First-principles data

At the DFT-r2SCAN level, CaCuAl6 in P4/mmm shows a resistivity × MFP, worst axis of 28.9 ×10⁻¹⁶ Ω m². At the DFT-r2SCAN level, orthorhombic LaFeSi$_{2}$ in Pnma shows a resistivity × MFP, worst axis of 54.8 ×10⁻¹⁶ Ω m². According to DFT-r2SCAN, tetragonal Ca$_{3}$Ni$_{4}$Si$_{4}$N$_{3}$ in I4/mmm has a resistivity × MFP, worst axis of 83.2 ×10⁻¹⁶ Ω m². According to DFT-r2SCAN, Y6Pd5Ga in Cmmm has a resistivity × MFP, worst axis of 17.3 ×10⁻¹⁶ Ω m². At the DFT-r2SCAN level, CaAu2GaGe in P4/nmm shows a resistivity × MFP, worst axis of 15.3 ×10⁻¹⁶ Ω m². According to DFT-r2SCAN, tetragonal tin monophosphide has a resistivity × MFP, worst axis of 71.1 ×10⁻¹⁶ Ω m². At the DFT-r2SCAN level, tetragonal Sc$_{5}$ZrAg$_{4}$ in P4/mmm shows a resistivity × MFP, worst axis of 25.0 ×10⁻¹⁶ Ω m². At the DFT-r2SCAN level, TiNb3Cr8 in P3m1 shows a resistivity × MFP, worst axis of 25.2 ×10⁻¹⁶ Ω m² and a spin polarization of the current of -5 %. According to DFT-r2SCAN, orthorhombic Ca$_{2}$AuGeSi$_{2}$ in Fmmm has a resistivity × MFP, worst axis of 105 ×10⁻¹⁶ Ω m². At the DFT-r2SCAN level, tetragonal MnAgAuGa in P$\bar{4}$m2 shows a resistivity × MFP, worst axis of 55.1 ×10⁻¹⁶ Ω m². At the DFT-r2SCAN level, orthorhombic Ag$_{2}$AuZn$_{2}$ in Immm shows a resistivity × MFP, worst axis of 12.3 ×10⁻¹⁶ Ω m². According to DFT-r2SCAN, YRh2PdGa4 in R-3m has a resistivity × MFP, worst axis of 29.6 ×10⁻¹⁶ Ω m². At the DFT-r2SCAN level, tetragonal ZrTi$_{2}$Pt$_{9}$ in P4/mmm shows a resistivity × MFP, worst axis of 59.6 ×10⁻¹⁶ Ω m². At the DFT-r2SCAN level, monoclinic CaGaGe$_{3}$ in P2$_{1}$/m shows a resistivity × MFP, worst axis of 63.6 ×10⁻¹⁶ Ω m². According to DFT-r2SCAN, Ca2Cu3ZnAs4 in P-4m2 has a resistivity × MFP, worst axis of 327 ×10⁻¹⁶ Ω m². At the DFT-r2SCAN level, monoclinic Sr$_{2}$IrSn$_{2}$ in C2/m shows a resistivity × MFP, worst axis of 56.5 ×10⁻¹⁶ Ω m².